Relaxed structures from a DFT study of Si on Al's site at the Sb core of the 30° Shockley partial in AlSb (F-43m)

They can include metastable forms and reference structures, such as a clean host or a free molecule. Learned potentials proposed many of the starting structures, and made any amorphous part.

The defect in the dipole's cell (Al287Sb288Si, charge -2, net moment 1 μB), relaxed in r2SCAN:
576
Lattice="23.3494 -21.4254 1.0394 22.1577 21.4254 -0.9375 0 0 17.4789" pbc="T T T"
Sb 13.614 10.243 -0.399
Al 16.153 11.127 -0.262
Al 31.332 11.162 -0.33
Sb 18.728 6.675 -0.214
Sb 26.323 6.687 -0.178
Al 21.255 7.562 -0.176
Al 28.839 7.582 -0.236
Sb 21.235 10.238 -0.188
Sb 28.814 10.264 -0.239
Al 23.76 11.132 -0.181
Sb 16.183 13.811 -0.231
Al 18.722 14.697 -0.15
Al 26.292 14.714 -0.173
Al 26.39 4.01 -0.119
Sb 23.772 13.807 -0.139
Sb 18.784 17.373 -0.055
Sb 26.325 17.383 -0.084
Al 16.459 0.424 0.016
Al 24.012 0.44 0.033
Al 21.323 18.282 -0.023
Sb 13.973 -0.482 0.081
Al 14.111 -3.15 0.263
Al 29.269 -3.12 0.253
Sb 31.912 -7.567 0.423
Sb 34.462 -3.912 0.418
Si 11.667 -6.715 0.474
Al 34.444 -6.618 0.525
Sb 11.613 -4.114 0.48
Sb 9.195 -7.581 0.636
Al 6.68 -3.114 0.807
Al 37.022 -3.066 0.915
Sb 6.78 -0.447 1.041
Al 4.311 0.461 1.043
Sb 44.855 -0.463 1.197
Al 42.371 0.449 1.25
Sb 4.625 3.129 1.335
Sb 37.187 -0.405 1.373
Al 7.217 3.956 1.435
Sb 7.251 6.654 1.516
Al 37.577 4.079 1.622
Sb 37.623 6.742 1.662
Al 9.799 7.529 1.698
Sb 12.43 3.036 1.834
Sb 35.069 3.262 1.813
Al 32.587 7.622 1.806
Sb 32.566 10.285 1.84
Al 12.344 11.164 1.761
Sb 10.284 -0.631 1.931
Sb 14.908 6.667 1.866
Sb 30.095 6.687 1.941
Sb 17.431 10.242 1.936
Al 14.944 3.979 1.95
Al 30.157 4.009 2.004
Sb 22.532 6.676 2.015
Al 17.44 7.56 1.957
Al 25.051 7.566 2.008
Sb 25.024 10.239 1.998
Al 19.964 11.13 1.994
Al 27.541 11.134 1.958
Sb 19.985 13.808 2.036
Sb 27.555 13.801 1.984
Sb 32.738 -0.454 2.119
Sb 20.078 3.116 2.06
Sb 27.654 3.111 2.069
Al 22.597 4.001 2.077
Al 22.515 14.705 2.055
Al 25.094 18.293 2.126
Sb 25.305 -0.458 2.216
Sb 17.727 -0.445 2.232
Al 12.663 0.37 2.249
Al 20.23 0.445 2.213
Al 27.813 0.437 2.18
Sb 22.566 17.38 2.151
Sb 20.393 -18.296 2.404
Al 22.918 -17.393 2.372
Sb 22.993 -14.715 2.45
Al 22.994 -6.687 2.447
Sb 22.931 -4.014 2.369
Al 17.87 -3.111 2.379
Al 25.452 -3.13 2.378
Al 17.977 -13.804 2.508
Al 25.526 -13.828 2.465
Sb 17.983 -11.134 2.531
Sb 25.549 -11.148 2.488
Al 28.086 -10.271 2.54
Al 20.501 -10.247 2.483
Sb 20.473 -7.574 2.46
Sb 28.074 -7.59 2.503
Al 15.428 -6.666 2.502
Sb 15.365 -4.008 2.462
Sb 30.564 -4.015 2.48
Al 33.089 -3.079 2.533
Al 12.919 -10.268 2.628
Sb 12.891 -7.575 2.618
Al 30.607 -6.694 2.583
Al 35.049 0.721 2.621
Sb 33.168 -11.191 2.691
Sb 35.715 -7.56 2.742
Al 10.367 -3.129 2.694
Al 7.908 -6.7 2.878
Al 38.264 -6.703 2.983
Sb 7.888 -4.061 2.957
Sb 38.32 -4.022 3.076
Al 40.884 -3.145 3.179
Sb 3.08 -0.451 3.233
Al 8.222 0.372 3.218
Al 0.589 0.454 3.307
Sb 41.133 -0.474 3.417
Al 38.641 0.398 3.515
Sb 8.498 3.048 3.632
Sb 38.799 3.1 3.756
Al 36.359 7.642 3.849
Al 11.071 3.897 3.945
Sb 11.075 6.608 3.916
Al 33.867 4.187 4.007
Sb 33.828 6.828 3.999
Al 13.606 7.544 4.026
Sb 13.614 10.244 3.971
Al 28.832 7.574 4.132
Sb 28.798 10.245 4.133
Al 16.152 11.134 4.109
Al 31.307 11.151 4.05
Sb 16.177 13.82 4.142
Sb 16.262 3.109 4.169
Sb 31.425 3.112 4.176
Al 18.787 4 4.228
Al 26.384 4 4.248
Sb 18.728 6.677 4.156
Sb 26.32 6.675 4.19
Al 21.255 7.563 4.194
Sb 21.237 10.239 4.18
Al 23.761 11.133 4.188
Sb 23.781 13.808 4.225
Al 18.718 14.701 4.224
Al 26.306 14.711 4.194
Al 31.52 0.414 4.328
Sb 23.874 3.109 4.271
Sb 18.774 17.378 4.327
Sb 26.332 17.382 4.289
Sb 21.524 -0.451 4.399
Sb 29.022 -0.461 4.408
Al 16.439 0.439 4.404
Al 24.029 0.436 4.387
Al 21.315 18.284 4.351
Sb 24.167 -18.291 4.548
Al 21.653 -3.122 4.539
Sb 13.946 -0.466 4.466
Al 19.143 -17.4 4.605
Al 26.716 -17.399 4.564
Al 21.737 -13.825 4.642
Sb 24.261 -7.583 4.641
Al 19.191 -6.681 4.633
Sb 19.142 -4.011 4.565
Sb 26.733 -4.027 4.586
Al 29.257 -3.125 4.629
Sb 19.216 -14.719 4.677
Sb 26.787 -14.717 4.651
Al 29.337 -13.848 4.726
Sb 29.364 -11.158 4.738
Sb 21.754 -11.147 4.667
Al 24.281 -10.259 4.669
Al 16.718 -10.241 4.717
Sb 16.669 -7.575 4.691
Al 26.791 -6.703 4.674
Al 14.096 -3.125 4.654
Sb 14.199 -11.116 4.803
Sb 31.916 -7.566 4.793
Sb 34.479 -3.91 4.783
Al 31.905 -10.265 4.852
Al 11.621 -6.672 4.859
Al 34.45 -6.618 4.892
Sb 11.603 -4.019 4.873
Sb 9.137 -7.615 5.033
Al 6.694 -3.133 5.188
Al 35.104 0.723 5.235
Al 37.061 -3.1 5.264
Sb 6.872 -0.463 5.373
Al 4.387 0.456 5.412
Sb 44.822 -0.458 5.577
Al 42.324 0.448 5.649
Sb 37.412 -0.472 5.724
Sb 4.633 3.13 5.704
Al 7.209 3.981 5.795
Sb 7.251 6.671 5.881
Al 37.599 4.092 5.951
Sb 37.624 6.756 6.01
Sb 35.111 3.24 6.135
Al 9.802 7.531 6.071
Al 12.344 11.166 6.132
Sb 12.411 3.05 6.198
Sb 14.905 6.664 6.238
Al 32.578 7.638 6.212
Sb 32.567 10.294 6.223
Al 14.942 3.975 6.322
Al 30.146 4.012 6.342
Sb 30.089 6.688 6.31
Al 17.438 7.558 6.326
Sb 17.431 10.239 6.303
Al 27.533 11.126 6.331
Sb 20.083 3.115 6.43
Sb 27.645 3.109 6.438
Al 22.6 4 6.447
Sb 22.531 6.674 6.384
Al 25.05 7.562 6.375
Sb 25.017 10.234 6.369
Al 19.965 11.127 6.363
Sb 19.99 13.804 6.4
Sb 27.527 13.793 6.373
Al 22.52 14.703 6.421
Sb 32.954 -0.392 6.474
Sb 22.569 17.377 6.516
Al 25.097 18.292 6.497
Sb 17.761 -0.45 6.58
Sb 25.275 -0.464 6.598
Al 12.64 0.399 6.635
Al 20.256 0.445 6.569
Al 27.771 0.435 6.576
Al 22.914 -17.395 6.745
Sb 22.925 -4.017 6.738
Al 17.874 -3.119 6.743
Al 25.445 -3.134 6.749
Sb 20.383 -18.295 6.778
Sb 22.991 -14.715 6.821
Al 25.525 -13.826 6.836
Sb 20.458 -7.573 6.823
Al 22.982 -6.69 6.814
Sb 15.378 -4.027 6.822
Sb 30.588 -3.993 6.845
Al 17.978 -13.797 6.871
Sb 17.976 -11.128 6.896
Sb 25.551 -11.145 6.858
Al 28.09 -10.267 6.913
Al 20.495 -10.244 6.851
Sb 28.083 -7.582 6.874
Al 15.422 -6.691 6.892
Al 33.119 -3.044 6.891
Al 12.933 -10.275 7.01
Sb 12.925 -7.621 6.988
Al 30.618 -6.679 6.951
Sb 33.169 -11.191 7.062
Sb 35.712 -7.558 7.115
Al 10.392 -3.218 7.139
Al 7.876 -6.728 7.243
Sb 7.885 -4.08 7.342
Al 38.259 -6.699 7.364
Sb 38.302 -4.016 7.471
Al 40.862 -3.132 7.559
Sb 10.432 -0.637 7.612
Sb 3.102 -0.452 7.578
Al 8.045 0.43 7.627
Al 0.615 0.455 7.65
Sb 41.04 -0.453 7.824
Al 38.539 0.484 7.965
Sb 8.469 3.08 8
Sb 38.776 3.162 8.137
Al 36.365 7.61 8.222
Al 11.065 3.885 8.328
Al 33.863 4.059 8.35
Sb 11.07 6.599 8.29
Sb 13.613 10.241 8.341
Sb 33.852 6.73 8.356
Al 13.602 7.541 8.397
Al 31.295 11.163 8.416
Sb 16.271 3.105 8.537
Sb 31.387 3.134 8.535
Sb 18.73 6.68 8.526
Al 28.825 7.564 8.504
Sb 28.795 10.235 8.503
Al 16.153 11.126 8.478
Sb 16.185 13.81 8.508
Al 31.6 0.47 8.617
Sb 23.875 3.107 8.644
Al 18.79 4.004 8.595
Al 26.386 4.001 8.62
Sb 26.313 6.673 8.562
Al 21.257 7.564 8.563
Sb 21.234 10.24 8.552
Al 23.758 11.132 8.559
Sb 23.766 13.806 8.602
Al 18.725 14.697 8.588
Al 26.284 14.711 8.573
Sb 29.093 -0.453 8.744
Sb 18.783 17.374 8.683
Sb 26.326 17.381 8.663
Al 21.322 18.281 8.715
Sb 14.046 -0.469 8.797
Sb 21.514 -0.453 8.776
Al 16.518 0.436 8.762
Al 24.015 0.435 8.768
Sb 24.173 -18.291 8.915
Al 26.72 -17.398 8.936
Sb 19.142 -4.016 8.935
Al 21.651 -3.124 8.911
Al 19.142 -17.389 8.98
Sb 19.209 -14.709 9.048
Sb 26.789 -14.718 9.018
Al 21.733 -13.82 9.012
Sb 21.751 -11.141 9.035
Al 24.279 -10.256 9.038
Sb 24.257 -7.579 9.009
Al 19.197 -6.686 9.011
Al 26.79 -6.699 9.041
Sb 26.739 -4.021 8.953
Al 14.11 -3.14 9.006
Al 29.267 -3.121 8.992
Al 29.34 -13.855 9.103
Sb 29.364 -11.164 9.111
Al 16.712 -10.251 9.092
Sb 16.685 -7.584 9.072
Sb 14.2 -11.152 9.18
Al 31.903 -10.266 9.223
Sb 31.912 -7.567 9.163
Al 11.684 -6.806 9.229
Sb 11.677 -4.185 9.238
Sb 34.462 -3.911 9.157
Al 34.444 -6.617 9.265
Sb 9.143 -7.612 9.397
Al 6.681 -3.109 9.556
Al 37.023 -3.065 9.653
Sb 6.775 -0.438 9.809
Al 4.306 0.457 9.811
Sb 44.858 -0.462 9.919
Al 42.372 0.451 9.979
Sb 37.187 -0.403 10.109
Sb 4.618 3.127 10.083
Al 7.205 3.961 10.195
Sb 7.249 6.656 10.264
Al 37.574 4.09 10.362
Sb 37.615 6.755 10.403
Al 9.798 7.526 10.445
Al 32.583 7.623 10.544
Al 12.343 11.163 10.501
Sb 12.43 3.04 10.572
Sb 35.068 3.262 10.551
Sb 14.909 6.666 10.606
Sb 32.569 10.28 10.569
Al 14.95 3.979 10.687
Al 30.156 4.004 10.745
Sb 30.093 6.68 10.679
Al 17.441 7.56 10.697
Al 25.048 7.563 10.747
Sb 17.431 10.241 10.676
Sb 25.017 10.235 10.739
Al 19.963 11.129 10.735
Al 27.533 11.129 10.695
Sb 27.531 13.795 10.738
Sb 20.082 3.116 10.799
Sb 27.651 3.107 10.809
Al 22.599 4.001 10.816
Sb 22.53 6.675 10.755
Sb 19.984 13.807 10.777
Al 22.514 14.702 10.8
Sb 10.344 -0.665 10.887
Sb 32.737 -0.453 10.859
Al 27.81 0.434 10.92
Sb 22.558 17.376 10.891
Al 25.084 18.288 10.87
Sb 17.77 -0.453 10.97
Sb 25.302 -0.46 10.957
Al 12.746 0.385 10.968
Al 20.259 0.446 10.952
Sb 20.393 -18.294 11.141
Al 22.919 -17.393 11.111
Sb 22.929 -4.015 11.108
Al 17.879 -3.122 11.115
Al 25.45 -3.132 11.118
Sb 22.992 -14.714 11.187
Al 17.972 -13.8 11.249
Al 25.526 -13.827 11.204
Sb 25.547 -11.148 11.226
Al 20.493 -10.245 11.224
Sb 20.46 -7.573 11.203
Sb 28.072 -7.592 11.243
Al 22.985 -6.688 11.188
Sb 15.383 -4.029 11.188
Sb 30.563 -4.015 11.219
Sb 17.974 -11.129 11.271
Al 28.086 -10.274 11.283
Al 15.425 -6.694 11.263
Al 30.605 -6.694 11.323
Al 33.088 -3.078 11.273
Sb 33.168 -11.194 11.432
Al 12.943 -10.304 11.391
Sb 12.942 -7.659 11.412
Al 10.414 -3.238 11.408
Al 35.05 0.722 11.359
Sb 35.715 -7.56 11.481
Al 7.878 -6.716 11.594
Al 38.265 -6.703 11.722
Sb 7.895 -4.067 11.699
Sb 38.32 -4.022 11.814
Al 40.883 -3.144 11.917
Sb 3.04 -0.456 11.973
Al 8.187 0.353 12.046
Al 0.562 0.456 12.041
Sb 41.135 -0.473 12.149
Al 38.642 0.399 12.25
Sb 8.505 3.035 12.379
Sb 38.797 3.102 12.492
Al 36.362 7.634 12.611
Al 11.08 3.88 12.703
Al 33.867 4.184 12.747
Sb 11.076 6.596 12.659
Sb 33.828 6.824 12.736
Sb 13.613 10.242 12.711
Al 13.605 7.541 12.767
Al 16.15 11.133 12.849
Al 31.304 11.145 12.772
Sb 16.269 3.108 12.907
Sb 31.425 3.11 12.917
Sb 18.731 6.679 12.896
Sb 26.318 6.673 12.929
Al 21.257 7.564 12.934
Al 28.83 7.57 12.869
Sb 21.236 10.24 12.921
Sb 28.797 10.24 12.868
Al 23.761 11.133 12.929
Sb 16.174 13.819 12.882
Al 26.303 14.712 12.944
Sb 23.874 3.108 13.012
Al 18.79 4.002 12.965
Al 26.383 3.999 12.987
Sb 23.78 13.807 12.974
Al 18.715 14.7 12.964
Sb 26.333 17.381 13.027
Sb 21.529 -0.452 13.149
Sb 29.021 -0.461 13.149
Al 16.483 0.438 13.127
Al 24.032 0.436 13.132
Al 31.519 0.412 13.069
Sb 18.77 17.377 13.066
Al 21.309 18.283 13.091
Sb 14.006 -0.467 13.192
Sb 24.162 -18.291 13.289
Al 19.142 -17.399 13.343
Al 26.711 -17.396 13.311
Sb 19.146 -4.013 13.308
Sb 26.732 -4.027 13.326
Al 21.656 -3.123 13.282
Sb 19.214 -14.718 13.415
Sb 26.785 -14.716 13.391
Al 21.735 -13.824 13.38
Sb 21.752 -11.146 13.405
Al 24.279 -10.259 13.408
Sb 24.26 -7.582 13.379
Al 19.194 -6.682 13.391
Al 26.79 -6.703 13.412
Al 14.109 -3.135 13.361
Al 29.256 -3.125 13.369
Al 29.338 -13.858 13.479
Sb 29.365 -11.165 13.482
Al 16.718 -10.242 13.468
Sb 16.673 -7.576 13.456
Sb 31.916 -7.567 13.531
Sb 34.479 -3.911 13.522
Sb 14.204 -11.127 13.579
Al 31.904 -10.267 13.593
Al 11.65 -6.748 13.581
Al 34.449 -6.619 13.631
Sb 11.653 -4.12 13.585
Sb 9.14 -7.622 13.748
Al 6.686 -3.103 13.914
Al 37.061 -3.101 14.003
Al 35.107 0.72 13.974
Sb 6.782 -0.442 14.185
Al 4.316 0.458 14.159
Sb 44.808 -0.459 14.317
Al 42.314 0.447 14.388
Sb 4.626 3.127 14.447
Sb 37.417 -0.473 14.461
Al 7.223 3.938 14.559
Sb 7.254 6.64 14.63
Al 37.603 4.082 14.696
Sb 37.631 6.744 14.762
Al 9.8 7.522 14.811
Sb 12.429 3.029 14.949
Sb 35.112 3.238 14.875
Al 32.58 7.626 14.95
Sb 32.563 10.285 14.95
Al 12.342 11.163 14.871
Sb 10.272 -0.642 15.011
Sb 14.907 6.663 14.976
Sb 30.088 6.689 15.049
Sb 17.431 10.239 15.043
Al 14.943 3.975 15.059
Al 30.146 4.011 15.083
Sb 22.534 6.676 15.125
Al 17.439 7.558 15.066
Al 25.053 7.565 15.115
Sb 25.024 10.239 15.109
Al 19.964 11.126 15.103
Al 27.542 11.133 15.064
Sb 19.986 13.803 15.142
Sb 27.557 13.8 15.119
Sb 32.955 -0.393 15.213
Sb 20.082 3.116 15.17
Sb 27.645 3.111 15.179
Al 22.6 4.001 15.187
Al 22.514 14.702 15.163
Al 25.09 18.291 15.23
Sb 25.275 -0.462 15.343
Sb 17.756 -0.449 15.332
Al 20.253 0.446 15.317
Al 27.771 0.436 15.319
Sb 22.564 17.375 15.255
Al 12.657 0.357 15.351
Sb 20.38 -18.297 15.516
Al 22.909 -17.394 15.484
Sb 22.926 -4.016 15.482
Al 17.88 -3.116 15.485
Al 25.446 -3.132 15.49
Sb 22.989 -14.715 15.559
Al 17.982 -13.802 15.614
Al 25.523 -13.825 15.575
Sb 17.983 -11.132 15.64
Sb 25.551 -11.144 15.596
Al 20.501 -10.246 15.594
Sb 20.471 -7.574 15.57
Sb 28.084 -7.582 15.612
Al 22.991 -6.689 15.557
Sb 15.377 -4.014 15.555
Sb 30.588 -3.993 15.584
Al 33.119 -3.044 15.63
Al 28.09 -10.266 15.652
Al 15.43 -6.67 15.657
Al 30.619 -6.679 15.69
Al 10.385 -3.152 15.745
Sb 33.168 -11.198 15.801
Al 12.926 -10.292 15.789
Sb 12.9 -7.611 15.803
Sb 35.71 -7.56 15.854
Al 7.904 -6.694 15.941
Al 38.257 -6.7 16.104
Sb 7.895 -4.055 16.064
Sb 38.301 -4.017 16.212
Al 40.862 -3.134 16.3
Sb 3.058 -0.454 16.326
Al 8.257 0.329 16.412
Al 0.584 0.458 16.398
Sb 41.042 -0.456 16.569
Al 38.541 0.475 16.708
Sb 8.508 3.024 16.756
Sb 38.78 3.151 16.879
Sb 11.077 6.6 17.028
Al 36.368 7.601 16.969
Al 11.076 3.885 17.068
Al 33.865 4.057 17.09
Sb 33.854 6.729 17.096
Al 13.605 7.543 17.135
Sb 16.261 3.099 17.277
Sb 31.389 3.135 17.275
Al 18.783 3.996 17.335
Al 31.603 0.471 17.356
Sb 23.879 3.114 17.384
Sb 29.096 -0.452 17.484
Sb 21.508 -0.449 17.524
Sb 24.168 -18.29 17.654
Al 19.143 -17.394 17.721
Al 26.716 -17.396 17.672
Sb 24.266 -7.579 17.749
Sb 19.139 -4.01 17.681
Sb 26.742 -4.019 17.692
Al 21.651 -3.12 17.653
Sb 19.215 -14.714 17.788
Sb 26.787 -14.716 17.758
Al 29.341 -13.858 17.838
Al 21.737 -13.823 17.752
Sb 29.365 -11.165 17.848
Sb 21.758 -11.145 17.776
Al 16.722 -10.253 17.834
Al 24.284 -10.256 17.778
Sb 16.697 -7.583 17.815
Al 19.211 -6.68 17.753
Al 26.796 -6.696 17.78
Sb 14.21 -11.156 17.937
Al 31.903 -10.267 17.96
